Simulation summary

W migration along the Ti-terminated Ir(111)/TiN(111) coincidence interface, periodic interface cell with 16:13 surface cells, 13.9° between the lattices, TiN strain 0.8% × 0.8% by DFT-r2SCAN (remark: this method missed its lab check; an idealized interface; metastable, as the host can rebuild around the defect) → total activation energy for diffusion along [-101] 4.37 eV, total activation energy for diffusion along [1-21] 4.37 eV, activation energy difference relative to bulk diffusion, along the easiest direction -0.49 eV, activation energy in the easiest direction minus the bulk value, plus the segregation energy -0.24 eV
Si diffusion along the Σ11 (113)[1-10] symmetric tilt grain boundary in fcc Rh by DFT-r2SCAN (remark: this method missed its lab check) → total activation energy for diffusion along [1-10] 2.59 eV, total activation energy for diffusion along [33-2] 2.75 eV, activation energy difference relative to bulk diffusion, along the easiest direction -0.27 eV, activation energy in the easiest direction minus the bulk value, plus the segregation energy -0.56 eV